Formula  Symmetry  Method  Lowest ω_opt(Γ) (< 0 if imaginary) [1/cm]
Li2Pb  Fd-3m  PET-OMat-S (machine-learned potential)  53.40